Computed values

aqueous conversion of [SiO(C2H2O3)(OH)2]²⁻ (tetrahedral, singlet, ligand bound by 1 alcohol O) to [Si(C2H2O3)(OH)4]²⁻ (trigonal bipyramidal, singlet, ligand bound by 1 alcohol O), balanced by liquid water; ligand, in any protonation state: glycolate by r2SCAN-D4/SMD//B3LYP-D4 with no outer waters (remark: not checked against measurements) → standard Gibbs free energy change at 25 °C 10.8 kJ/mol
aqueous conversion of [Ce(HO2)2(H2O)5]⁺ (distorted tricapped trigonal prismatic, doublet, ligand bound by 2 O and 2 OH, protonated at coordinated O ×2) to [Ce(HO2)2(H2O)5]⁺ (dodecahedral, doublet, ligand bound by 2 O and 1 OH, protonated at O and coordinated O), ligand, in any protonation state: peroxide by ωB97M-V/SMD//B3LYP-D4 with no outer waters (remark: not checked against measurements) → standard Gibbs free energy change at 25 °C 11.5 kJ/mol
aqueous conversion of [In(C8H5O4)(OH)(H2O)4]⁺ (octahedral, singlet, ligand bound by 1 carboxyl O, protonated at carboxyl O) to [In(C8H5O4)(OH)(H2O)5]⁺ (capped trigonal prismatic, singlet, ligand bound by 1 carboxyl O, protonated at carboxyl O), balanced by liquid water; ligand, in any protonation state: phthalate by ωB97M-V/SMD//B3LYP-D4 with 12 explicit outer waters and a learned potential's vibrations (remark: not checked against measurements; unsure by about 10 kJ/mol) → standard Gibbs free energy change at 25 °C 35.0 kJ/mol
aqueous conversion of [Ge(HO2)(OH)3(H2O)] (trigonal bipyramidal, singlet, ligand bound by 1 O, protonated at O) to [Ge(HO2)(OH)3] (tetrahedral, singlet, ligand bound by 1 O, protonated at O), balanced by liquid water; ligand, in any protonation state: peroxide by LC-ωPBE-D3(BJ)/SMD//B3LYP-D4 with no outer waters (remark: not checked against measurements) → standard Gibbs free energy change at 25 °C -22.9 kJ/mol
aqueous conversion of [InCl3(OH)(H2O)2]⁻ (distorted octahedral, singlet) to [InCl3(OH)]⁻ (tetrahedral, singlet), balanced with H2O(l) by r2SCAN-D4/SMD//B3LYP-D4 with no outer waters (remark: not checked against measurements) → standard Gibbs free energy change at 25 °C -11.0 kJ/mol
aqueous conversion of [Co(C2H8N2)2(H2O)2]²⁺ (octahedral, quartet, ligand bound by 4 amine N) to [Co(C2H8N2)2(H2O)]²⁺ (square pyramidal, doublet, ligand bound by 4 amine N), balanced by liquid water; ligand, in any protonation state: ethylenediamine by PBE0-D3(BJ)/SMD//B3LYP-D4 with no outer waters (remark: not checked against measurements) → standard Gibbs free energy change at 25 °C 22.2 kJ/mol
the aqueous conversion of [Fe(C3H7NO2)(OH)(H2O)4]²⁺ (octahedral, sextet, ligand bound by 1 carboxyl O, protonated at amine N) to [Fe(C3H7NO2)(OH)(H2O)3]²⁺ (trigonal bipyramidal, sextet, ligand bound by 1 carboxyl O, protonated at amine N), balanced by liquid water; ligand, in any protonation state: β-alaninate by LC-ωPBE-D3(BJ)/SMD//B3LYP-D4 with no outer waters (remark: not checked against measurements) → standard Gibbs free energy change at 25 °C 6.5 kJ/mol
aqueous conversion of [ZrF(OH)3(H2O)2] (distorted octahedral, singlet) to [ZrF(OH)3(H2O)3] (pentagonal bipyramidal, singlet), balanced with H2O(l) by ωB97M-V/SMD//B3LYP-D4 with no outer waters (remark: not checked against measurements) → standard Gibbs free energy change at 25 °C 28.7 kJ/mol
the aqueous conversion of [Sb(C6H6O7)(OH)] (distorted seesaw, singlet, ligand bound by 1 alcohol O and 2 carboxyl O, protonated at carboxyl O ×2) to [Sb(C6H6O7)(OH)(H2O)] (seesaw, singlet, ligand bound by 1 alcohol O and 1 carboxyl O, protonated at carboxyl O ×2), balanced by liquid water; ligand, in any protonation state: citrate by ωB97M-V/SMD//B3LYP-D4 with no outer waters (remark: not checked against measurements) → standard Gibbs free energy change at 25 °C 14.8 kJ/mol
the aqueous conversion of [VO(C2H5NO2)(OH)2(H2O)2]⁺ (distorted octahedral, singlet, ligand bound by 1 carboxyl O, protonated at amine N) to [VO2(C2H5NO2)(H2O)2]⁺ (trigonal bipyramidal, singlet, ligand bound by 1 carboxyl O, protonated at amine N), balanced by liquid water; ligand, in any protonation state: glycinate by LC-ωPBE-D3(BJ)/SMD//B3LYP-D4 with no outer waters (remark: not checked against measurements) → standard Gibbs free energy change at 25 °C -15.5 kJ/mol
aqueous conversion of [Ta(C2H4NO2)(OH)4] (distorted octahedral, singlet, ligand bound by 1 O on N and 1 carbonyl O, protonated at amide N) to [TaO(C2H4NO2)(OH)2(H2O)] (octahedral, singlet, ligand bound by 1 O on N and 1 carbonyl O, protonated at amide N), balanced by liquid water; ligand, in any protonation state: acetohydroxamate by PBE0-D3(BJ)/SMD//B3LYP-D4 with no outer waters (remark: not checked against measurements) → standard Gibbs free energy change at 25 °C 4.1 kJ/mol
aqueous conversion of [VO(C2H5NO2)(OH)2(H2O)2]⁺ (distorted octahedral, singlet, ligand bound by 1 carboxyl O, protonated at amine N) to [VO(C2H5NO2)(OH)2]⁺ (tetrahedral, singlet, ligand bound by 1 carboxyl O, protonated at amine N), balanced by liquid water; ligand, in any protonation state: glycinate by PBE0-D3(BJ)/SMD//B3LYP-D4 with no outer waters (remark: not checked against measurements) → standard Gibbs free energy change at 25 °C -15.7 kJ/mol
the aqueous conversion of [TiO(H2O)5]²⁺ (octahedral, singlet) to [TiO(H2O)6]²⁺ (pentagonal bipyramidal, singlet), balanced by liquid water by ωB97M-V/SMD//B3LYP-D4 with no outer waters (remark: not checked against measurements) → standard Gibbs free energy change at 25 °C 32.3 kJ/mol
aqueous conversion of [TaOCl(OH)3(H2O)]⁻ (distorted octahedral, singlet) to [TaCl(OH)5]⁻ (octahedral, singlet), balanced with H2O(l) by PBE0-D3(BJ)/SMD//B3LYP-D4 with no outer waters (remark: not checked against measurements) → standard Gibbs free energy change at 25 °C 0.6 kJ/mol
aqueous conversion of [HfF5(H2O)2]⁻ (pentagonal bipyramidal, singlet) to [HfF5(H2O)]⁻ (octahedral, singlet), balanced with H2O(l) by ωB97M-V/SMD//B3LYP-D4 with 12 explicit outer waters and a learned potential's vibrations (remark: not checked against measurements; unsure by about 10 kJ/mol) → standard Gibbs free energy change at 25 °C 8.0 kJ/mol
the aqueous conversion of [Pb(C5H7O2)(H2O)3]⁺ (roughly square pyramidal, singlet, ligand bound by 2 carbonyl O) to [Pb(C5H7O2)(H2O)2]⁺ (seesaw, singlet, ligand bound by 2 carbonyl O), balanced by liquid water; ligand, in any protonation state: acetylacetonate by r2SCAN-D4/SMD//B3LYP-D4 with no outer waters (remark: not checked against measurements) → standard Gibbs free energy change at 25 °C -4.0 kJ/mol
aqueous conversion of [FeCl(H2O)5]⁺ (octahedral, quintet) to [FeCl(H2O)4]⁺ (trigonal bipyramidal, quintet), balanced with H2O(l) by r2SCAN-D4/SMD//B3LYP-D4 with no outer waters (remark: not checked against measurements) → standard Gibbs free energy change at 25 °C 9.2 kJ/mol
aqueous conversion of [VOCl(OH)(H2O)2] (square pyramidal, doublet) to [VOCl(OH)(H2O)3] (octahedral, doublet), balanced with H2O(l) by ωB97M-V/SMD//B3LYP-D4 with 12 explicit outer waters and a learned potential's vibrations (remark: not checked against measurements; unsure by about 10 kJ/mol) → standard Gibbs free energy change at 25 °C 14.0 kJ/mol
the aqueous conversion of [In(C6H5O7)(H2O)3] (octahedral, singlet, ligand bound by 1 alcohol O and 2 carboxyl O, protonated at carboxyl O) to [In(C6H6O7)(OH)(H2O)2] (octahedral, singlet, ligand bound by 1 alcohol O and 2 carboxyl O, protonated at carboxyl O ×2), balanced by liquid water; ligand, in any protonation state: citrate by ωB97M-V/SMD//B3LYP-D4 with no outer waters (remark: not checked against measurements) → standard Gibbs free energy change at 25 °C 17.1 kJ/mol
aqueous conversion of [In(C2H7NO)2(H2O)2]³⁺ (distorted octahedral, singlet, ligand bound by 2 alcohol OH and 2 amine N, protonated at coordinated alcohol O ×2) to [In(C2H7NO)2(H2O)4]³⁺ (pentagonal bipyramidal, singlet, ligand bound by 1 alcohol OH and 2 amine N, protonated at alcohol O and coordinated alcohol O), balanced by liquid water; ligand, in any protonation state: ethanolamine by r2SCAN-D4/SMD//B3LYP-D4 with no outer waters (remark: not checked against measurements) → standard Gibbs free energy change at 25 °C 18.1 kJ/mol
the aqueous conversion of [Pb(C2H6O7P2)(H2O)3] (square pyramidal, singlet, ligand bound by 2 phosphoryl O, protonated at alcohol O and phosphoryl O ×2) to [Pb(C2H6O7P2)(H2O)4] (octahedral, singlet, ligand bound by 2 phosphoryl O, protonated at alcohol O and phosphoryl O ×2), balanced by liquid water; ligand, in any protonation state: 1-hydroxyethane-1,1-diphosphonate by ωB97M-V/SMD//B3LYP-D4 with 12 explicit outer waters and a learned potential's vibrations (remark: not checked against measurements; unsure by about 10 kJ/mol) → standard Gibbs free energy change at 25 °C 10.0 kJ/mol
aqueous conversion of [FeCl2(OH)(H2O)]⁻ (distorted tetrahedral, quintet) to [FeCl2(OH)]⁻ (trigonal planar, quintet), balanced with H2O(l) by PBE0-D3(BJ)/SMD//B3LYP-D4 with no outer waters (remark: not checked against measurements) → standard Gibbs free energy change at 25 °C 4.0 kJ/mol
the aqueous conversion of [CrF(H2O)5]⁺ (octahedral, quintet) to [CrF(H2O)4]⁺ (square pyramidal, quintet), balanced by liquid water by PBE0-D3(BJ)/SMD//B3LYP-D4 with no outer waters (remark: not checked against measurements) → standard Gibbs free energy change at 25 °C -7.3 kJ/mol
the aqueous conversion of [Mn(NH3)(H2O)6]²⁺ (pentagonal bipyramidal, sextet) to [Mn(NH3)(H2O)4]²⁺ (trigonal bipyramidal, sextet), balanced by liquid water by PBE0-D3(BJ)/SMD//B3LYP-D4 with no outer waters (remark: not checked against measurements) → standard Gibbs free energy change at 25 °C -15.4 kJ/mol
the aqueous conversion of [Mg(C2H6O7P2)(H2O)4] (octahedral, singlet, ligand bound by 2 phosphoryl O, protonated at alcohol O and phosphoryl O ×2) to [Mg(C2H6O7P2)(H2O)5] (octahedral, singlet, ligand bound by 1 phosphoryl O, protonated at alcohol O and phosphoryl O ×2), balanced by liquid water; ligand, in any protonation state: 1-hydroxyethane-1,1-diphosphonate by ωB97M-V/SMD//B3LYP-D4 with no outer waters (remark: not checked against measurements) → standard Gibbs free energy change at 25 °C 5.0 kJ/mol
aqueous conversion of [La(H3SiO4)(H2O)7]²⁺ (square antiprismatic, singlet, ligand bound by 1 O, protonated at O ×3) to [La(H3SiO4)(H2O)8]²⁺ (capped square antiprismatic, singlet, ligand bound by 1 O, protonated at O ×3), balanced by liquid water; ligand, in any protonation state: silicate by ωB97M-V/SMD//B3LYP-D4 with no outer waters (remark: not checked against measurements) → standard Gibbs free energy change at 25 °C 11.7 kJ/mol
aqueous conversion of [Bi(C6H4O2)(H2O)3]⁺ (roughly square pyramidal, singlet, ligand bound by 2 phenolic O) to [Bi(C6H4O2)(H2O)4]⁺ (octahedral, singlet, ligand bound by 2 phenolic O), balanced by liquid water; ligand, in any protonation state: catecholate by LC-ωPBE-D3(BJ)/SMD//B3LYP-D4 with no outer waters (remark: not checked against measurements) → standard Gibbs free energy change at 25 °C 9.1 kJ/mol
the aqueous conversion of [PbCl(OH)(H2O)2] (seesaw, singlet) to [PbCl(OH)] (bent, singlet), balanced by liquid water by r2SCAN-D4/SMD//B3LYP-D4 with no outer waters (remark: not checked against measurements) → standard Gibbs free energy change at 25 °C 5.4 kJ/mol
aqueous conversion of [Ni(C4H4O4)(H2O)5] (octahedral, triplet, ligand bound by 1 carboxyl O) to [Ni(C4H4O4)(H2O)4] (octahedral, triplet, ligand bound by 2 carboxyl O), balanced by liquid water; ligand, in any protonation state: succinate by LC-ωPBE-D3(BJ)/SMD//B3LYP-D4 with no outer waters (remark: not checked against measurements) → standard Gibbs free energy change at 25 °C 7.1 kJ/mol
aqueous conversion of [Cu(C2O4)2]³⁻ (distorted T-shaped, singlet, ligand bound by 3 carboxyl O) to [Cu(C2O4)2]³⁻ (tetrahedral, singlet, ligand bound by 4 carboxyl O), ligand, in any protonation state: oxalate by LC-ωPBE-D3(BJ)/SMD//B3LYP-D4 with no outer waters (remark: not checked against measurements) → standard Gibbs free energy change at 25 °C -1.0 kJ/mol
aqueous conversion of [Cu(HSO4)(H2O)3] (distorted seesaw, singlet, ligand bound by 1 sulfuryl O, protonated at sulfuryl O) to [Cu(HSO4)(H2O)] (linear, singlet, ligand bound by 1 sulfuryl O, protonated at sulfuryl O), balanced by liquid water; ligand, in any protonation state: sulfate by PBE0-D3(BJ)/SMD//B3LYP-D4 with no outer waters (remark: not checked against measurements) → standard Gibbs free energy change at 25 °C 4.2 kJ/mol
the aqueous conversion of [Fe(C2H3N3)(H2O)5]²⁺ (octahedral, quintet, ligand bound by 1 ring N, protonated at ring N) to [Fe(C2H3N3)(H2O)4]²⁺ (trigonal bipyramidal, quintet, ligand bound by 1 ring N, protonated at ring N), balanced by liquid water; ligand, in any protonation state: 1,2,4-triazole by ωB97M-V/SMD//B3LYP-D4 with no outer waters (remark: not checked against measurements) → standard Gibbs free energy change at 25 °C 24.4 kJ/mol